Simulation summary

We ran r²SCAN+U on CrLiO4Si [Imma] and found that its average volume per atom is 9 Å³ per atom. We ran DFT-r2SCAN on CdCu4Ge2O8Zn [P2] and found that its mass per unit volume is 6.26 g/cm³, its energy above the lowest-energy combination of other phases is 47 meV/atom and its atomization energy per atom is 4.25 eV atom⁻¹. We ran DFT-r2SCAN on O7Ti6 [P3121] and found that its formation enthalpy is -2.9 eV atom⁻¹. When Cr3Nb9S16 [C2/m] is calculated with DFT-r2SCAN, the mass per unit volume is 5.09 g/cm³, the energy above the lowest-energy combination of other phases is 18 meV/atom and the atomization energy per atom is 5.38 eV atom⁻¹. We ran r²SCAN+rVV10, against HSE06's band edges on H_i in PdSSi [Pca21] and found that its formation energy of interstitial H⁺ with the Fermi level at the valence band maximum is 0.78 eV. When Bi3Te2S [P-3m1] is calculated with DFT-HSE06, the theoretical bandgap is 0.1 eV. We ran r²SCAN+rVV10 on In7AlAs8 [P213] and found that its rigidity modulus is 30 GPa and its modulus of elasticity in tension is 78 GPa. We ran DFT-HSE06 on ZrNb2Cl6 [P-1] and found that its theoretical smallest direct band-gap energy Eg,dir is 1.49 eV.